Calculated properties

Calculations on tetragonal CaCo4 in I4/mmm with DFT (r2SCAN) yield a formation enthalpy of 0.17 eV atom⁻¹.

Calculations on FeInF5 in C2/c with r2SCAN+U yield a lowest optical phonon frequency at Γ of 38 cm^-1.

Calculations on orthorhombic V3GeC in Cmcm with DFT (r2SCAN) yield a ρ(300 K) for 8 nm × 8 nm wire (r2SCAN, SOC-corrected where applicable) of 36.8 μΩ-cm, an electron transport relaxation time τtr at 300 K (Drude model, r2SCAN, incl. any SOC correction) of 9.9 fs, a phonon contribution to the resistivity at 77 K from Ziman's formula with the r2SCAN functional and any spin-orbit coupling (SOC) correction of 5.20 μΩ-cm, a r²SCAN intraband plasma frequency with spin-orbit coupling correction, if any of 3.10 eV, a phonon-limited TCR at 300 K (r2SCAN, including any SOC correction) of 0.408 % per K and an electrical resistivity anisotropy ratio (max/min) of 2.77.

Calculations on orthorhombic Be8SnTe10 in P222_1 with hybrid DFT (HSE06) yield a computed band gap of 0.66 eV.

With DFT (r2SCAN), we obtain for IrAl5As4Te2 in P42/mmc a cell volume per atom of 24.3 Å3/atom.

With HSE06+D3, we obtain for trigonal Mo2CCl2 in P-3m1 a formation enthalpy of -0.51 eV atom⁻¹.

Calculations on orthorhombic Sr2Ga2O5 in Ima2 with hybrid DFT (HSE06) yield a computed band gap of 3.46 eV.

Calculations on the orthorhombic WPtP (102) surface in Pnma with DFT (PBEsol) yield a surface energy of 1.05 J/m².

With DFT (r2SCAN), we obtain for C15 CaAl2 a formation enthalpy of -0.36 eV atom⁻¹. In experiments on it, the formation enthalpy is -100 kJ/mol.

Calculations on tetragonal ZnBe4Te5 in I-4 with hybrid DFT (HSE06) yield a computed band gap of 2.77 eV.

With DFT (r2SCAN), we obtain for the L12 scandium trialuminide (100) surface in Pm-3m a surface energy of 1.44 J/m².

With hybrid DFT (HSE06), we obtain for rhombohedral ordered Sr2AlTa0.375Nb0.625O6 in R-3m a magnetic moment of 0.00 μ_B/atom.